Simulation summary

cadmium monosulfide in R3m, uniaxially strained by +3% along [1-100] by HSE06 -> calculated energy band gap 2.1 eV; vs experiment: unstrained CdS (phase not stated): band gap 2.42 eV (direct, bulk)
WMoIn2N6 in R3 by HSE06 -> calculated energy band gap 2.2 eV
PtSn2TiS8 in Cm by HSE06 -> calculated energy band gap 0.5 eV
ZrSr2O2Se2 in I4/mmm by CAM-B3LYP -> calculated energy band gap 5.6 eV
Y2C3N6 in C2/m, +1.2% biaxial strain in the (001) plane by vdW-DF -> calculated energy band gap 2.5 eV
antiperovskite SnBa3O, +3% biaxial strain in (001), no Poisson relaxation by WC -> calculated energy band gap 0.0 eV
KZrS2 in R-3m by r2SCAN -> calculated energy band gap 0.0 eV
magnesium fluorozirconate in P4/mmm, under biaxial strain of +1.6% in the (001) plane by PBE0 -> calculated energy band gap 2.6 eV
C6H18N8O6S2 in P-1 by r2SCAN+D4 -> calculated energy band gap 3.4 eV
SnMn2 in P-62m, lattice parameters set to Mn2Ge values by SCAN+rVV10 -> calculated energy band gap 0.0 eV
Ge2N2O in Cmc21, under +3.38% shear between [100] and [010] by HSE06 -> calculated energy band gap 4.5 eV
TiScNa2O4 in P2/m, under biaxial strain of +1.6% in the (001) plane by PBEsol -> calculated energy band gap 0.0 eV
33R-SiC in R3m, -1.2% biaxial strain in the (10-10) plane by GFN1-xTB (tight binding) -> calculated energy band gap 2.2 eV; vs experiment: unstrained SiC (33R, R3m): band gap 3.0 eV
Ga5Al3Se5S3 in P3m1, +1.5% uniaxial strain along [1-100], other dimensions held by HSE06+D3 -> calculated energy band gap 1.9 eV
W2SSe3 in Cm by LDA -> calculated energy band gap 0.9 eV
SrCu2O2 in I41/amd by HSE06 -> calculated energy band gap 3.2 eV; vs experiment: band gap 3.2 eV (p-type)
Ga2B2As3Sb in P3m1, +2% biaxial strain in the (10-10) plane, other dimensions held by HSE06 -> calculated energy band gap 0.0 eV
2H-WS2 in P63/mmc, +3.6% shear strain between [11-20] and [1-100] by r2SCAN+D3(BJ) -> calculated energy band gap 1.1 eV; vs experiment: unstrained WS2 (P63/mmc): band gap 1.4 eV (bulk, indirect)
LiAg2SbTe4 in I-42m by HSEsol -> calculated energy band gap 0.7 eV
IrPtBa2Sb2 in P-6m2 by r2SCAN -> calculated energy band gap 0.0 eV
C12H16CdN2O8 in C2/m, at 6 GPa by HSE06+D3(BJ) -> calculated energy band gap 4.3 eV
SnMgS2 in P4/nmm, lattice parameters set to MgSnSe2 values by N12-SX -> calculated energy band gap 1.6 eV
K4Zn4As2BiSb in I4mm by r2SCANh (remark: doubtful: the run may have ended in a false, metastable or unconverged electronic or spin state) -> calculated energy band gap 0.0 eV
lead aluminate in P21/m by LDA -> calculated energy band gap 2.7 eV
Al2Ni9Si in P4/mmm, under an applied pressure of 6 GPa by SCAN -> calculated energy band gap 0.0 eV
vanadium(II) selenide in P63/mmc, under biaxial strain of +2.4% in the (10-10) plane by LDA (remark: not the ground state) -> calculated energy band gap 0.0 eV
Pt5ScAs in P4/mmm, lattice parameters set to ScPt5P values by revTPSS -> calculated energy band gap 0.0 eV
Al2Co2RuFeTi2 in P-4m2 by WC -> calculated energy band gap 0.0 eV
Zr5Ge3 in P63/mcm, under biaxial strain of +1% in the (0001) plane by PBEsol -> calculated energy band gap 0.0 eV; vs experiment: unstrained Zr5Ge3 (P63/mcm): band gap 0 eV (metallic, no gap)
Co2RuTa in I4/mmm, under biaxial strain of -0.8% in the (001) plane by LDA -> calculated energy band gap 0.0 eV
Zn12Cr in Im-3 by HSE06 (remark: not the ground state) -> calculated energy band gap 0.0 eV
IrO2 in Pa-3 by r2SCAN -> calculated energy band gap 0.0 eV; vs experiment: IrO2 (rutile, P42/mnm): band gap 0 eV (metallic, no gap)